Simulation summary

Compound  Space group  Case  Method  Remark  Result  experiment
As6B7N  I-4m2, tetragonal  at the lattice parameters of B7NP6  r²SCAN  -  average nearest-neighbour interatomic distance 1.901 angstrom; mean As-site bond distance (CN = 4) 1.947 angstrom  -
Cu2MnGeSe4  I-42m  -  GGA-PBEsol  -  compression modulus 67 GPa  -
M'-O4TaY  -  under +1.2% shear between [010] and [001]  GGA-PBEsol  -  directional harmonic mean hole mass ⟨1/m_h*⟩⁻¹ 1.834 mₑ; strain energy 0.342 meV/atom; τ 0.755 GPa  -
SnPt4Se10 (tin platinum selenide)  C2/m, monoclinic  3 GPa  r²SCAN+D3(BJ)  -  average volume per atom 20.6 Å³ per atom  -
Fe9Al3O2  P-3m1  -  PET-OMat-S (machine-learned potential)  -  minimum optical phonon frequency ω_min at the Γ point (imaginary modes negative) 56.43 cm⁻¹  -
Lu3AlTe6  R-3  -  r²SCAN  -  formation energy per atom -1.24 eV/atom  -
Al2CrO8Te  Cmmm, orthorhombic  -  HSE  -  largest local spin magnetic moment μ_spin 2.122 μ_B  -
Cd3MgS2Te2  Pmm2, orthorhombic  biaxial ε_∥ = -0.8%, (100) plane  PET-OMat-S+D3(BJ) (machine-learned potential)  -  strain energy 0.833 meV/atom; avg. in-plane stress (+ = tension) -0.570 GPa  -
intermetallic TaNb2MoCo8  P3m1, trigonal  10 GPa  GGA-PBEsol  -  near-Fermi-level density of states (DOS, window half-width ≈ 0.4 eV) 1.451 states/eV per atom; spin polarization near E_F -1.60 %  -
CHf4O  Pmmm, orthorhombic  -  r²SCAN  -  calculated density 13.01 g/cm³; average nearest-neighbour interatomic distance 2.231 angstrom; cell length a 6.572 angstrom; unit cell dimension b 7.588 angstrom; length of lattice vector c 7.595 angstrom  -
Ba3Sr2CaO6  C2  -  GGA-PBEsol  doubtful  electron band mass 0.53 mₑ  -
Bi2S3 (bismuth sulfide)  P21/m, monoclinic  -  GGA-PBEsol  -  cell length a 7.225 angstrom; unit cell dimension b 3.998 angstrom; length of lattice vector c 9.732 angstrom; calculated density 6.078 g/cm³; average nearest-neighbour interatomic distance 2.714 angstrom; conventional unit cell angle β 91.83 deg  Bi2S3 (bismuthinite, Pnma): density 6.8 g/cm³